First-principles data

With PBEsol ΔSCF on r²SCAN+rVV10 geometries, we obtain for a C atom (bonded to O and Mo; one of 5 alike) of intact adsorbed Mo(CO)6 on hydroxylated wz-ZnO(0001) (5.6 μ-OH nm⁻²) (at a coverage of 0.92/nm²) (remark: its lab check passed, but had no case like this; the slab has an unscreened polarization field; the slab's own field lowers the top's lines by roughly 0.2 eV against the substrate's; a bond of the surface opens) a binding energy E_b of the carbon 1s level with respect to the vacuum level of the surface without adsorbates (calibrated to one measured line) of 289.74 eV.
With LC-ωPBE-D3(BJ)/SMD//B3LYP-D4, we obtain for the aqueous cleavage of the Ge-Ge bond of Ge(OH)2-Ge on an edge of a ten-atom cage cut from germanium and capped with H, as on a (100) face (a cluster model of germanium) by OH⁻ (associative attack at 1 molar etchant, with 3 more water molecules included explicitly) (remark: this method missed its lab check) a ΔG_RC relative to isolated reactants (T = 25 °C) of 6.8 kJ/mol, a first transition-state free energy referenced to the reactants at infinite separation (germanium–oxygen bond formation, 25 °C) of 43.7 kJ/mol, a G_rel of the 1st intermediate (adduct, T = 25 °C, referenced to separated reactants) of 39.1 kJ/mol, a G(TS2) − G(separated reactants) for the Ge–Ge bond-breaking step at 25 °C of 80.0 kJ/mol, a Gibbs energy of the 2nd intermediate with respect to the infinitely separated reactants at 25 °C (bond ruptured, new group attached to the centre) of 55.3 kJ/mol and a Gibbs free energy of TS3 (H transfer) relative to the separated reactants at 25 °C of 89.0 kJ/mol.
Calculations on a shorted capacitor of polar (Pca21) HfO2 (001) between W(110) electrodes (8 cation planes thick, bcc W strained to fit the film, abrupt single-domain model, polarization counted from cubic fluorite, with 1/2 O added and 1/2 H added for each outermost cation at its top interface, polarized away from the top interface) with PBEsol with a finer k-mesh on r²SCAN+rVV10 geometries (remark: not checked against measurements; includes any change in the interface's reconstruction) yield a hydroxylation energy of the stoichiometric interface relative to O2 and H2 at 0 K, uncorrected of -4.41 eV per OH added.
Calculations on the reaction Ir(MeCp)(chd)* → Ir(MeCp)* + chd* on Ir(111) precovered with 5.6 CO per nm² (1.61 nm² cell, chd: 1,3-cyclohexadiene) with optB88-vdW//rev-vdW-DF2 (remark: the same calculation in rev-vdW-DF2 missed its lab check on clean surfaces' barriers; any barrier to entering the layer is left out; DFT didn't follow the whole path) yield an E_TS relative to the gas-phase reactant of -0.44 eV.
With RPBE, we obtain for a cluster of 2 manganese atoms on bare NiSi(010), Pnma setting with b the shortest axis (lowest energy found, reactions with the surface allowed) (remark: the same calculation in r2SCAN+rVV10 missed its lab check; may include a change of the surface itself; it reacts with the surface, and a lower structure may well be missing; the thin slab distorts; the surface is metastable, as it has a lower form) an E_b = [n E_adatom/slab − E_cluster/slab − (n − 1) E_slab]/n of -0.02 eV and a per-atom atomisation energy of the adsorbed cluster into gas-phase atoms, leaving the clean slab of 3.39 eV.
With RPBE + harmonic transition-state theory on rescaled r²SCAN geometries and vibrations, we obtain for C_i migration in NbN (space group P-6m2, hexagonal) (C replacing N at rest, the N atom expelled, fastest in-plane direction of (001), 1 bar CH4 + 1 bar H2, ideal dilute solution, no compound phase) (remark: not checked against measurements) a log₁₀[Φ/(atoms m⁻¹ s⁻¹)] at 100 °C of -79.2, a log₁₀[Φ/(atoms m⁻¹ s⁻¹)] at 400 °C of -31.4 and a log₁₀[Φ/(atoms m⁻¹ s⁻¹)] at 800 °C of -9.0.
Calculations on one impact of a neutral 50 eV Ar atom on hydroxylated monoclinic HfO2(-111), with 2.3 terminal OH and 2.3 bridging OH per nm², after 3.1 exchanges per nm² of OH for Cl (incident along the normal, aimed at a point 0.1 Å from the highest Hf atom, on a line that passes 1.87 Å from O at the top and 0.10 Å from Hf 1.0 Å below the top, slab at 0 K, at the moment of the greatest force on the projectile) with DFT (r2SCAN) (remark: not checked against measurements; the pseudopotentials make the closest collision's repulsion too high; one trajectory, not a mean) yield a potential energy change ΔE_pot from the resting slab and far-off projectile of 40.55 eV.
Calculations on the gas-phase dissociative electron attachment e⁻ + ScH(iPr)2 → ScH(iPr)⁻ + iPr with r²SCAN-D4//ωB97X-D3(BJ) (remark: not checked against measurements) yield a thermochemical reaction threshold ΔE(0 K) of 1.90 eV.